- Cu2O(100) with a bridging OH density of 5.6 nm⁻², as a model of the native oxide on Cu, reaction CoCp(CO)2 → C7H4CoO2* + H* (by C-H scission; CoCp(CO)2 = dicarbonyl(cyclopentadienyl)cobalt), 1.43 nm² surface unit cell, gas-phase pressure of 10 Pa: transition-state theory on r2SCAN+rVV10 (remark: this method missed its lab check on sticking probabilities; a by-product's leaving isn't counted; the product can fall back, so it assumes a further step that takes 1 s; with estimated vibrations) log10 of the net rate per site in s⁻¹, ignoring competing reactions (150 °C) -6.6, log10 of the net rate per site in s⁻¹, ignoring competing reactions (250 °C) -5.5, log10 of the net rate per site in s⁻¹, ignoring competing reactions (350 °C) -5.6, log10 of the net rate per site in s⁻¹, ignoring competing reactions (450 °C) -6.7
- CH3N(CH2)CHCHN(CH3)CH3 adsorbed on δ-Ni2Si(100) (b < a < c setting) with Ni termination: optB88-vdW//rev-vdW-DF2 (remark: the same calculation in rev-vdW-DF2 missed its lab check) formation energy (against CH4(g), NH3(g) and H2(g)) 4.72 eV
- gas-phase ion-pair formation e⁻ + RuMe(CO) → RuMe⁻ + CO⁺ + e⁻: CCSD(T)//ωB97X-D3(BJ) (remark: not checked against measurements; some of this molecule's thresholds have a large triples correction) thermochemical threshold energy at 0 K 15.23 eV
- Ir(111)-(2×2) with 0.25 ML of O in fcc sites, surface Ir atom (bonded to 9 Ir, and to C of the adsorbate; 1.1 Å below the adsorbate-free surface's top heavy atom) beside reacted GaEt3 (split into C2H5Ga (on Ir and O), C2H5 (on O) and C2H5 (on Ir)), θ = 0.98 nm⁻²: r2SCAN ΔSCF on r2SCAN+rVV10 geometries (remark: its lab check passed, but had no case like this; other products may be lower) core-level Ir 4f7/2 binding energy (from the Fermi level, calibrated to one measured line) 60.31 eV, core-level Ir 4f7/2 binding-energy shift (relative to the substrate's own line) -0.50 eV, initial-state part of the Ir 4f7/2 shift (relative to the substrate's own line) -0.60 eV, final-state (screening) part of the Ir 4f7/2 shift (relative to the substrate's own line) 0.10 eV
- OH-terminated amorphous Al2O3 (7.2 OH nm⁻²), full inhibitor layer of octylphosphonic acid (bound by OctPO3H2 → OctPO3H2*), 1.11 nm² surface unit cell, packing density 4.5 molecules/nm²: transition-state theory on optB88-vdW//r2SCAN+rVV10 (remark: r2SCAN+rVV10 missed its lab check on layers' densities and losses; one patch of a glass that a learned potential made; some protons have moved; the slab has a lower form) log10 of the rate constant of molecular desorption in s⁻¹ (150 °C) -5.6, log10 of the rate constant of molecular desorption in s⁻¹ (250 °C) -0.2, log10 of the rate constant of molecular desorption in s⁻¹ (350 °C) 3.5, log10 of the rate constant of molecular desorption in s⁻¹ (450 °C) 6.1
- β-Ga2O3, C_i center, charge 0, on the O site with 3 Ga at 1.84 to 1.94 Å, atom: O with 1 C at 1.26 Å and 1 Ga at 1.92 Å, 1.3 Å from the defect: r2SCAN ΔSCF (remark: such values missed their lab check) core-level O 1s binding-energy shift (relative to the same site in the perfect crystal) 1.59 eV, core-level O 1s binding-energy shift (relative to the mean over O's sites in the perfect crystal) 1.36 eV, initial-state part of the O 1s shift (relative to the same site in the perfect crystal) 1.35 eV, final-state (screening) part of the O 1s shift (relative to the same site in the perfect crystal) 0.24 eV
- amorphous Ga-Zn oxide (Ga:Zn = 1:5), Zn atom (bonded to 4 O; 3.91 Å from the defect) at interstitial H (charge -1; as H on metal; nearest metals Zn at 1.6 Å, Zn at 1.8 Å, Zn at 2.6 Å, Ga at 2.9 Å and Zn at 3.2 Å): HSE06 on r2SCAN geometries (remark: such values missed their lab check; a learned potential made the glass; usually not the lowest form at this charge) quadrupole coupling C_Q of ⁶⁷Zn 16.6 MHz
- gas-phase negative-ion formation process PbS + e⁻ → S⁻ + Pb: CCSD(T)//ωB97X-D3(BJ) (remark: not checked against measurements; an atom's spin-orbit lowering may be too small) thermochemical threshold energy at 0 K 1.79 eV
- SiI3/Cu(111): rev-vdW-DF2 (remark: some starts fell apart, so it may be short-lived) shortest bond from adsorbate I to surface Cu 2.83 Å, shortest bond from adsorbate Si to surface Cu 2.41 Å, I-Si bond length within the adsorbate 2.66 Å
- otherwise H-terminated Si(001)-(2×1) with rebonded SB steps, reaction SiH2Cl2(g) → SiH2Cl* + Cl* (dissociative adsorption; SiH2Cl goes to the Ge atom and Cl to the Si atom) at two neighbouring rebonded atoms at a step's foot (bare Si and bare Ge), A = 4.73 nm² per surface cell: transition-state theory on RPBE//r2SCAN+rVV10 (remark: r2SCAN+rVV10 missed its lab check on barriers; a barrierless path may exist) log10 of the rate of crossing the barrier in s⁻¹ (from the gas at 1 Torr, per free site, 400 °C) -0.4, log10 of the rate of crossing the barrier in s⁻¹ (from the gas at 1 Torr, per free site, 600 °C) 0.1, log10 of the rate of crossing the barrier in s⁻¹ (from the gas at 1 Torr, per free site, 800 °C) 0.4, log10 of the rate of crossing the barrier in s⁻¹ (from the gas at 1 Torr, per free site, 1000 °C) 0.7
- CO adsorbed on Mo(110): rev-vdW-DF2 zero-point energy change on adsorption 0.04 eV, net Bader charge on the adsorbate -0.95 e, work function change on adsorption (one adsorbate per 1.12 nm²) 0.19 eV, highest harmonic wavenumber of the adsorbate 1469 cm-1
- single iridium adatom on suspended monolayer GaSe without defects: HSE06+rVV10 on r2SCAN+rVV10 geometries (remark: the same calculation in r2SCAN+rVV10 missed its lab check) binding energy (at its deepest site, against the free atom, positive if bound) 5.91 eV
- diffusion of the Ni self-interstitial along the Σ3 (112)[1-10] symmetric tilt grain boundary in CsCl-type NiAl: RPBE (remark: not checked against measurements) segregation energy from the same defect in bulk NiAl (negative if bound) -1.06 eV
- Cl_i in a-In-Ga-O (In:Ga = 1:1), site where the -1 charge state is a chloride anion, Cl coordinated to three In atoms at 2.59, 2.85 and 2.97 Å, EF at the conduction band edge, with respect to 1/2 Cl2: HISS (remark: a learned potential made the glass; not checked against measurements; one site in one model) formation energy (charge -1) -1.37 eV
- clean monoclinic HfO2(-111) surface, one impact of a neutral 5 eV F atom, incident along the normal, on a line that passes 0.80 Å from O 1.2 Å below the top and 1.59 Å from Hf 1.2 Å below the top, slab at 0 K, at the moment of the greatest force on the projectile: r2SCAN+rVV10 on r2SCAN geometries (remark: not checked against measurements; one trajectory, not a mean) potential energy (relative to the slab at rest and the projectile far away) 1.85 eV
- reaction POBr2(g) + e⁻ → POBr⁺(g) + Br⁻(g) + e⁻: CCSD(T)//ωB97X-D3(BJ) (remark: not checked against measurements) thermochemical threshold energy at 0 K 8.39 eV
- clean monoclinic WO3(001), ordered monolayer of the thiol C10H5F17S (R-SH → RS* + H*, R = 1H,1H,2H,2H-perfluorodecyl, H* on a surface anion), 1.84 molecules/nm², 1 per cell: r2SCAN+rVV10 on rev-vdW-DF2 geometries (remark: not checked against measurements; protons moved, so the layer isn't quite the equation's product) reaction energy per molecule (from the uncoated surface and the gas, negative if favourable) -1.86 eV
- 8-formula-unit anatase TiO2 cell containing 1 substitutional Ba_Ti and 2 interstitial H_i, lowest-energy configuration found, zero stress, space group Cm, ideal anatase axes with a ≤ b: r2SCAN+rVV10 (remark: not checked against measurements; includes local shifts around the defects) mean polar displacement of Ti along a 0.000 Å, mean polar displacement of Ti along b 0.034 Å, mean polar displacement of Ti along c 0.038 Å, ionic polarization from formal charges 14.3 μC/cm²
- an extra Mo atom in amorphous La2O3, charge +1, Fermi level at mid-gap, mean over cells' lowest sites: r2SCAN+rVV10 on r2SCAN geometries (remark: not checked against measurements; a learned potential made the glass; charge or spin leaves the guest in some cells; the glass settled further in some cells) solution energy (against bulk Mo) 2.12 eV, solution energy (against a free Mo atom) -3.87 eV
- pristine Rh(111), S atom (bonded to 2 H, and to 2 Rh of the surface) of intact adsorbed H2S, θ = 1.01 nm⁻²: PBEsol ΔSCF on r2SCAN+rVV10 geometries (remark: not checked against measurements; at best metastable, as a reacted form is lower) core-level S 2p3/2 binding-energy shift (relative to S bonded to 2 H in gaseous H2S, after adding the adsorbate-free surface's work function) -0.78 eV
- amorphous multicomponent oxide with In, Ga and Zn cations in a mole ratio of 1:1:4, Zn atom (neighbours O at 1.96, 1.97, 1.97 and 1.98 Å; H at 2.09 Å; nearest metal Zn at 2.96 Å; 2.09 Å from the defect) at interstitial H (charge 0; as H on metal; nearest metals Zn at 1.8 Å, Zn at 2.1 Å, Ga at 2.4 Å, Zn at 2.4 Å and Zn at 2.9 Å): r2SCAN meta-GGA (remark: a learned potential made the glass; the isotropic part lacks core polarization; this form is never the stable one in HSE06) isotropic ⁶⁷Zn hyperfine coupling -18.5 MHz, principal ⁶⁷Zn hyperfine value (smallest in size) -13.8 MHz, principal ⁶⁷Zn hyperfine value (middle in size) -20.6 MHz, principal ⁶⁷Zn hyperfine value (largest in size) -21.1 MHz
- gas-phase bond cleavage in SiH2Br⁻ yielding SiHBr + H⁻: ωB97M-V//ωB97X-D3(BJ) (remark: not checked against measurements) dissociation energy at 0 K 3.68 eV
- zinc-blende SiC, Hf_Si center, defect charge q = 0, n_def = 1 × 10^20 cm^-3, T = 300 K, RTA solution: PBEsol (partly with r2SCAN force constants) + T-matrix and Boltzmann transport (remark: the same calculation in r2SCAN missed its lab check; from a small supercell, whose images affect the defect strongly) phonon frequency (below which 50% of the heat is carried) 6.4 THz, phonon mean free path (below which 50% of the heat is carried) 67 nm
- O vacancy in amorphous In–Ga–Zn–O with a cation ratio In:Ga:Zn of 10:1:1, sample #7, 177 atoms: r2SCAN meta-GGA (remark: a learned potential made the glass; not checked against measurements) mean energy over all O sites, relative to the most stable form found (charge +2, each only locally relaxed) 1.56 eV, standard deviation of the energy over all O sites (charge +2, each only locally relaxed) 0.67 eV